Simulation summary

Al2O3 (amorphous), reaction Al-O + HBr → Al-Br + H-O of one molecule with one Al-O bond, at one 1.74 Å bond picked as typical, with the attacked Al bonded to 4 O, and the leaving O to 3 Al at angles of 114° and 116° to the bond
functional: PBE0-D3(BJ) on r2SCAN+rVV10 geometries
remark: a learned potential made the glass; the attacked bond doesn't fully break
theoretical Eg(Γ) of the product cell: 5.66 eV

a-SiBCN (8 at.% H, Si28B24N54C8H10 supercell), reaction B-C + NH3 → B-NH2 + H-C of one molecule with one B-C bond, at one 1.64 Å bond picked for a low transition state and for a low product, with the attacked B bonded to 1 N and 2 C, and the leaving C to 2 B and 2 Si at angles of 91°, 117° and 121° to the bond
functional: PBE0-D3(BJ) on r2SCAN+rVV10 geometries
remark: the glass is a bond-switching model; this glass's gap and easiest reactions may be those of defects
theoretical Γ-point band gap of the cell before the molecule is introduced: 3.82 eV
theoretical zone-center band gap of the supercell with the intact molecule next to the reaction site: 3.77 eV
theoretical electronic gap of the cell at k = 0 in the transition state (TS): 3.61 eV
theoretical Eg(Γ) of the product cell: 3.77 eV

HfAl2O5 (amorphous), reaction Al-O + HF → Al-F + H-O of one molecule with one Al-O bond, at one 1.82 Å bond picked as typical, with the attacked Al bonded to 5 O, and the leaving O to 3 Al at angles of 98° and 132° to the bond
functional: PBE0-D3(BJ) on r2SCAN+rVV10 geometries
remark: a learned potential made the glass
theoretical Γ-point band gap of the cell before the molecule is introduced: 6.57 eV

Si2N2O (amorphous), reaction Si-O + HBr → Si-Br + H-O of one molecule with one Si-O bond, at one 1.63 Å bond picked for a low transition state and for a low product, with the attacked Si bonded to 3 O and 1 N, and the leaving O to 2 Si at an angle of 120° to the bond
functional: PBE0-D3(BJ) on r2SCAN+rVV10 geometries
remark: a learned potential made the glass
theoretical Γ-point band gap of the cell before the molecule is introduced: 5.91 eV
theoretical zone-center band gap of the supercell with the intact molecule next to the reaction site: 5.89 eV

hydrogenated amorphous silicon carbide (SiC:H) with 42% H (modelled as Si40C44H60), reaction Si-Si + HF → Si-F + H-Si of one molecule with one Si-Si bond, at one 2.48 Å bond picked as typical, with the attacked Si bonded to 3 C and 1 Si, and the leaving Si to 3 C and 1 Si at angles of 99°, 107° and 110° to the bond
functional: PBE0-D3(BJ) on r2SCAN+rVV10 geometries
remark: the glass is a bond-switching model
theoretical Γ-point band gap of the cell before the molecule is introduced: 4.32 eV
theoretical zone-center band gap of the supercell with the intact molecule next to the reaction site: 4.32 eV
theoretical Eg(Γ) of the product cell: 4.45 eV

organosilicate glass (SiCOH) in porous form (methyl:Si = 2:3, cell formula Si27C18O45H54), reaction Si-CH3 + NH3 → Si-NH2 + CH4 of one molecule with one Si-CH3 bond, at one 1.84 Å bond picked for a low transition state and for a low product, with the attacked Si bonded to 3 O and 1 C, and the leaving C to 3 H and 1 Si at angles of 111°, 111° and 111° to the bond
functional: PBE0-D3(BJ) on r2SCAN+rVV10 geometries
remark: the glass is a bond-switching model
theoretical Γ-point band gap of the cell before the molecule is introduced: 7.70 eV
theoretical zone-center band gap of the supercell with the intact molecule next to the reaction site: 6.77 eV
theoretical electronic gap of the cell at k = 0 in the transition state (TS): 4.81 eV
theoretical Eg(Γ) of the product cell: 6.70 eV

Si28B6P4O75 model of BPSG with three B and two P for every 14 Si, reaction P-O + H2O → P-OH + H-O of one molecule with one P-O bond, at one 1.57 Å bond picked for a low transition state, with the attacked P bonded to 4 O, and the leaving O to 1 P and 1 Si at an angle of 128° to the bond
functional: PBE0-D3(BJ) on r2SCAN+rVV10 geometries
remark: the glass is a bond-switching model
theoretical Γ-point band gap of the cell before the molecule is introduced: 7.73 eV
theoretical zone-center band gap of the supercell with the intact molecule next to the reaction site: 7.48 eV
theoretical Eg(Γ) of the product cell: 7.65 eV

a-SiCN:H with 39 at.% H (modeled as Si36N22C28H54), reaction Si-C + CH3OH → Si-OCH3 + H-C of one molecule with one Si-C bond, at one 1.92 Å bond picked for a low transition state, with the attacked Si bonded to 2 N and 2 C, and the leaving C to 1 H and 3 Si at angles of 93°, 102° and 146° to the bond
functional: PBE0-D3(BJ) on r2SCAN+rVV10 geometries
remark: the glass is a bond-switching model
theoretical Γ-point band gap of the cell before the molecule is introduced: 5.49 eV
theoretical zone-center band gap of the supercell with the intact molecule next to the reaction site: 5.57 eV
theoretical electronic gap of the cell at k = 0 in the transition state (TS): 5.51 eV
theoretical Eg(Γ) of the product cell: 5.54 eV

organosilicate glass (SiCOH) with one methyl group to each Si (modelled as Si22C22O33H66), reaction Si-CH3 + HCl → Si-Cl + CH4 of one molecule with one Si-CH3 bond, at one 1.84 Å bond picked for a low transition state, with the attacked Si bonded to 3 O and 1 C, and the leaving C to 3 H and 1 Si at angles of 111°, 111° and 112° to the bond
functional: PBE0-D3(BJ) on r2SCAN+rVV10 geometries
remark: the glass is a bond-switching model
theoretical Γ-point band gap of the cell before the molecule is introduced: 7.60 eV
theoretical zone-center band gap of the supercell with the intact molecule next to the reaction site: 7.74 eV
theoretical electronic gap of the cell at k = 0 in the transition state (TS): 6.76 eV
theoretical Eg(Γ) of the product cell: 7.66 eV

FSG (SiOF) with 7 at.% F (modeled as Si36F8O68), reaction Si-F + HCl → Si-Cl + HF of one molecule with one Si-F bond, at one 1.58 Å bond picked as typical, with the attacked Si bonded to F at 1.58, O at 1.60, O at 1.60 and O at 1.62 Å, and the leaving F to 1 Si
functional: PBE0-D3(BJ) on r2SCAN+rVV10 geometries
remark: the glass is a bond-switching model
theoretical Γ-point band gap of the cell before the molecule is introduced: 8.46 eV
theoretical zone-center band gap of the supercell with the intact molecule next to the reaction site: 7.87 eV
theoretical electronic gap of the cell at k = 0 in the transition state (TS): 8.17 eV
theoretical Eg(Γ) of the product cell: 8.27 eV

H-free a-SiO_xC_y with 9 at.% C (cell composition Si42C10O64), reaction Si-O + H2 → Si-H + H-O of one molecule with one Si-O bond, at one 1.61 Å bond picked as typical, with the attacked Si bonded to 4 O, and the leaving O to 2 Si at an angle of 129° to the bond
functional: PBE0-D3(BJ) on r2SCAN+rVV10 geometries
remark: the glass is a bond-switching model; the attacked bond doesn't fully break
theoretical electronic gap of the cell at k = 0 in the transition state (TS): 6.85 eV
theoretical Eg(Γ) of the product cell: 6.82 eV

HfO2 (amorphous), reaction Hf-O + H2 → Hf-H + H-O of one molecule with one Hf-O bond, at one 2.2 Å bond picked as typical, with the attacked Hf bonded to 8 O, and the leaving O to 3 Hf at angles of 103° and 144° to the bond
functional: PBE0-D3(BJ) on r2SCAN+rVV10 geometries
remark: a learned potential made the glass
theoretical Γ-point band gap of the cell before the molecule is introduced: 6.33 eV
theoretical zone-center band gap of the supercell with the intact molecule next to the reaction site: 6.35 eV